Computed values

[r2SCAN meta-GGA] trigonal AlLuTeO6 in P312: density = 6.82 g/cm³, energy above competing phases = -7 meV/atom, cohesive energy = 5.60 eV/atom
[r2SCAN meta-GGA] orthorhombic AgPt2Ba2 in Immm: density = 9.74 g/cm³, energy above competing phases = 30 meV/atom, cohesive energy = 4.34 eV/atom, states at Fermi level = 0.32 per eV per atom
[r2SCAN+rVV10] YZr2Ni3InBi2 in Imm2: density = 8.91 g/cm³, energy above competing phases = 38 meV/atom, cohesive energy = 4.92 eV/atom
[r2SCAN+rVV10] orthorhombic Bi2PdRb2 in Cmcm: density = 6.37 g/cm³, energy above competing phases = -36 meV/atom, cohesive energy = 2.70 eV/atom
[r2SCAN+rVV10] orthorhombic AlTlO2 in Ima2: density = 7.41 g/cm³, energy above competing phases = 2 meV/atom, cohesive energy = 5.30 eV/atom
[r2SCAN meta-GGA] Ca2Ga3Si3O12F in P21/m: density = 4.08 g/cm³, energy above competing phases = 30 meV/atom, cohesive energy = 5.78 eV/atom
[r2SCAN+U] tetragonal MnTe2O5 in P4_2/nbc: density = 5.14 g/cm³, energy above competing phases = 3 meV/atom
[r2SCAN+D4] tetragonal NbSiTe in P4/nmm: density = 6.50 g/cm³, energy above competing phases = 29 meV/atom, states at Fermi level = 0.43 per eV per atom
[r2SCAN meta-GGA] trigonal GaSiCN in P3m1: density = 4.77 g/cm³, energy above competing phases = 96 meV/atom, cohesive energy = 5.47 eV/atom
[r2SCAN meta-GGA] YZr2N3 in P-3m1: density = 6.79 g/cm³, energy above competing phases = 9 meV/atom, cohesive energy = 6.94 eV/atom, states at Fermi level = 0.26 per eV per atom
[r2SCAN meta-GGA] rhombohedral Mo2CH in R-3m: density = 8.99 g/cm³, energy above competing phases = 38 meV/atom, cohesive energy = 5.42 eV/atom, states at Fermi level = 0.44 per eV per atom
[r2SCAN meta-GGA] LiTiNbO5 in Cmc21: density = 4.03 g/cm³, energy above competing phases = 17 meV/atom, cohesive energy = 6.34 eV/atom
[r2SCAN meta-GGA] TiNi2Ga2 in P-3m1: density = 7.26 g/cm³, energy above competing phases = 74 meV/atom, cohesive energy = 4.37 eV/atom, states at Fermi level = 0.22 per eV per atom
[r2SCAN meta-GGA] rhombohedral WTi2B2C2 in R-3m: density = 8.11 g/cm³, energy above competing phases = 109 meV/atom, cohesive energy = 7.14 eV/atom, states at Fermi level = 0.23 per eV per atom
[r2SCAN meta-GGA] Sc2Se3 in Fddd: density = 4.48 g/cm³, energy above competing phases = -100 meV/atom, cohesive energy = 5.10 eV/atom; vs measured: density 4.55 g/cm³ (Sc2S3 type, orthorhombic, 298 K), cohesive energy 4.91 eV per atom (heats of formation)
[r2SCAN+rVV10] MoCoGa in F-43m: density = 8.65 g/cm³, energy above competing phases = 105 meV/atom, cohesive energy = 4.75 eV/atom